Formula & System & Functional & Remark & Result \\
\hline
amorphous Ta2O5 with 4.7 OH per nm² & reaction O-H* + HfCp2Me2 → O-Hf(C5H5)Me2* + CpH (HfCp2Me2 = bis(cyclopentadienyl)dimethylhafnium), 1.27 nm² cell, gas at 10 Pa & transition-state theory on HSE06-D3(BJ)//r2SCAN+rVV10 & r2SCAN+rVV10 missed its lab check on sticking probabilities; one patch of a glass that a learned potential made; the slab has a lower form; with estimated vibrations & log10 of the rate constant of the reaction from the adsorbed state in s⁻¹ (250 °C) -1.4 \\
clean TiN(100) surface & reaction RuCp2 → C10H9Ru* + H* (by C-H scission, with the H going to the surface's N; RuCp2 = bis(cyclopentadienyl)ruthenium) at a full inhibitor layer of bis(dimethylamino)dimethylsilane (bound by SiMe2(NMe2)2 → SiC4H12N* + C2H6N*; 1.1 per nm²), less one molecule per cell,, A = 1.78 nm², P = 10 Pa & transition-state theory on rev-vdW-DF2//r2SCAN+rVV10 & not checked against measurements; with estimated vibrations & log10 of the rate constant of the reaction from the adsorbed state in s⁻¹ (250 °C) 4.9 \\
NH₂/NH-terminated amorphous Si₃N₄ (4.3 NH₂/nm², 4.3 NH/nm²) & reaction RuO4 → RuO4* (in which the surface's Si-N bond parts) at a full inhibitor layer of acetylacetone (enol) (bound by Hacac + NH2* → C5H7O2* + NH3; 3.4 per nm²), A = 1.16 nm², P = 10 Pa & transition-state theory on rev-vdW-DF2//r2SCAN+rVV10 & not checked against measurements; from a constrained structure, not a true saddle; its edge-sharing tetrahedra may be unusually reactive; one patch of a glass that a learned potential made; the slab has a lower form; with estimated vibrations & log10 of the rate constant of the reaction from the adsorbed state in s⁻¹ (250 °C) -17.0 \\
bare W(110) slab & reaction [C5H14NSi]* + HfCp(OMe)3 → OMe* + [C5H14NSi]Hf(C5H5)(OMe)2* (HfCp(OMe)3 = (cyclopentadienyl)trimethoxohafnium) at a full inhibitor layer of (dimethylamino)trimethylsilane (bound by SiMe3(NMe2) → SiC5H14N* + ½ H2; 2.0 per nm²), A = 1.48 nm², P = 10 Pa & transition-state theory on optB88-vdW//r2SCAN+rVV10 & not checked against measurements; with estimated vibrations & log10 of the rate constant of the reaction from the adsorbed state in s⁻¹ (250 °C) -15.6 \\
bare Cu(111) & reaction [C4H9S]* + SiH3(NiPr2) → NiPr2* + [C4H9S]SiH3 (SiH3(NiPr2) = (diisopropylamino)silane) at a full inhibitor layer of butanethiol (bound by BuSH → C4H9S* + ½ H2; 6.1 per nm²), 1.48 nm² cell, gas at 10 Pa & transition-state theory on optB88-vdW//r2SCAN+rVV10 & not checked against measurements; a surface atom is drawn up, over an unknown barrier; an inhibitor lifts off the surface, over an unknown barrier; from a constrained structure, not a true saddle; with estimated vibrations & log10 of the rate constant of the reaction from the adsorbed state in s⁻¹ (250 °C) -18.2 \\
amorphous HfO₂ with 6.7 OH/nm² & reaction O-H* + Ru(tmm)(CO)3 → O-Ru(CO)3(tmm·H)* (Ru(tmm)(CO)3 = tricarbonyl(trimethylenemethane)ruthenium) at a full inhibitor layer of aniline (bound by aniline + OH* → C6H6N* + H2O; 4.2 per nm²), A = 1.19 nm², P = 10 Pa & transition-state theory on HSE06-D3(BJ)//r2SCAN+rVV10 & not checked against measurements; from a constrained structure, not a true saddle; one patch of a glass that a learned potential made; with estimated vibrations & log10 of the rate constant of the reaction from the adsorbed state in s⁻¹ (250 °C) -35.9 \\
amorphous Al₂O₃ with 7.2 OH/nm² & reaction GeCl4 → GeCl3* + Cl*, A = 1.11 nm², P = 10 Pa & transition-state theory on ωB97M-V//r2SCAN+rVV10 & r2SCAN+rVV10 missed its lab check on sticking probabilities; a lower path may exist; includes a surface proton's move; one patch of a glass that a learned potential made; the saddle may be that of another motion; the slab has a lower form; with estimated vibrations & log10 of the rate constant of the reaction from the adsorbed state in s⁻¹ (250 °C) 4.0 \\
amorphous SiO₂ with 4.1 OH/nm² & reaction [C4H12NSi]* + Ru(PhEt)(Et-chd) → [C4H12NSi]Ru(PhEt)* + Et-chd (Ru(PhEt)(Et-chd) = (1-ethyl-1,4-cyclohexadiene)(ethylbenzene)ruthenium) at a full inhibitor layer of bis(dimethylamino)dimethylsilane (bound by SiMe2(NMe2)2 + H* → SiC4H12N* + C2H7N; 2.1 per nm²), A = 1.45 nm², P = 10 Pa & transition-state theory on rev-vdW-DF2//r2SCAN+rVV10 & not checked against measurements; a spectator ligand has slipped on or left its metal; from a constrained structure, not a true saddle; one patch of a glass that a learned potential made; the slab has a lower form; the true top may be higher; with estimated vibrations & log10 of the rate constant of the reaction from the adsorbed state in s⁻¹ (250 °C) -22.4 \\
Si(100)-(2×1):H with one H per dimer atom & reaction Si-H* + SiH2I2 → Si-SiH2I* + HI, A = 1.18 nm², P = 10 Pa & transition-state theory on ωB97M-V//r2SCAN+rVV10 & r2SCAN+rVV10 missed its lab check on sticking probabilities; an upper limit; other bonds change too; the saddle may be that of another motion; with estimated vibrations & log10 of the rate constant of the reaction from the adsorbed state in s⁻¹ (250 °C) -3.2 \\
amorphous WO₃ with 4.1 × 10¹⁴ OH/cm² (model of W native oxide) & reaction O-H* + Ru(tmm)(CO)3 → O-Ru(CO)3(tmm·H)* (Ru(tmm)(CO)3 = tricarbonyl(trimethylenemethane)ruthenium) at a full inhibitor layer of acetic acid (bound by AcOH + OH* → C2H3O2* + H2O; 3.4 per nm²), A = 1.46 nm², P = 10 Pa & transition-state theory on HSE06-D3(BJ)//r2SCAN+rVV10 & not checked against measurements; an unconfirmed saddle; one patch of a glass that a learned potential made; with estimated vibrations & log10 of the rate constant of the reaction from the adsorbed state in s⁻¹ (250 °C) -1.5 \\
bare Mo(110) slab & reaction MoOCl4 → MoOCl4* (between the inhibitors) at a full inhibitor layer of butanethiol (bound by BuSH → C4H9S* + ½ H2; 5.9 per nm²), A = 1.54 nm², P = 10 Pa & transition-state theory on rev-vdW-DF2//r2SCAN+rVV10 & not checked against measurements; each molecule is taken to wait as the bound ion; from a constrained structure, not a true saddle; the adsorbed precursor is ionized, so this holds only at about one per cell; the inhibitors move aside, over an unknown barrier; the top may be a constrained point on the way into the layer; with estimated vibrations & log10 of the rate constant of the reaction from the adsorbed state in s⁻¹ (400 °C) -5.9 \\
amorphous TiO2 with 4.1 OH per nm² & reaction O-[C4H12NSi]* + MoCl5 → O-MoCl4* + [C4H12NSi]Cl* at a full inhibitor layer of bis(dimethylamino)dimethylsilane (bound by SiMe2(NMe2)2 + H* → SiC4H12N* + C2H7N; 2.0 per nm²), less one molecule per cell,, 1.46 nm² cell, gas at 10 Pa & transition-state theory on HSE06-D3(BJ)//r2SCAN+rVV10 & not checked against measurements; an unconfirmed saddle; one patch of a glass that a learned potential made; with estimated vibrations & log10 of the rate constant of the reaction from the adsorbed state in s⁻¹ (400 °C) 1.5 \\